r²SCAN run on Cs2SnCl4Br2 [I4/mmm] (remark: doubtful) finished: directionally averaged hole effective mass (harmonic mean) = 1.499 m_0
r2SCAN+rVV10 run on TaCo4Ga3 [I4/mmm], (100) surface, 4.1 Å film finished: calculated bandgap energy = 0.00 eV
r²SCAN run on MoPtNi2 [Pnma] finished: cell parameter a = 9.258 Å, length of lattice vector b = 4.305 Å, length of lattice vector c = 5.149 Å
r2SCAN+D4 run on BaMg2Au2 [I4/mmm] finished: DOS near EF (about ±0.4 eV) = 0.479 states/eV per atom
SevenNet-l3i5 (machine-learned potential) run on CrMn2Si [Fm-3m] finished: volume = 11.0 Å³ per atom
r²SCAN run on YTlSeTe [R3m], neutral yttrium vacancy defect, supercell size: 28 atoms finished: mean outward relaxation of the nearest neighbours around the defect = 0.114 Å, maximum change in position of a host atom = 0.826 Å
SCAN+rVV10 run on Zr2MoB6 [P6/mmm], neutral boron self-interstitial, supercell size: 27 atoms finished: DOS near EF (about ±0.4 eV) = 0.318 states/eV per atom
GGA-PBEsol run on Ag2VAsO6 [P-1], cadmium-for-silver substitution (3-fold site), 1/8 substitution finished: cell parameter a = 6.220 Å, length of lattice vector b = 6.450 Å, length of lattice vector c = 7.234 Å, average distance from the dopant site to its 2 nearest neighbors = 2.194 Å, relative change in mean atomic volume = -0.307 %
r²SCAN run on Al6SO2Se6 [Imm2] finished: directionally averaged hole effective mass (harmonic mean) = 1.328 m_0, mixing enthalpy with respect to Imm2 Al2SSe2 and Imm2 Al2OSe2 = 1.427 meV atom⁻¹
GGA-PBEsol run on Au2GeBi2 [P-1], (110) surface, 7.7 Å film finished: surface energy γ = 0.45 J/m2
HSE run on V7Ru [I4/mmm] finished: DOS near EF (about ±0.2 eV) = 0.843 states/eV per atom
HSE run on AgAl, (100) film, about 9 Å thick ({110} on the underlying cubic axes) finished: vacuum work function = 3.92 eV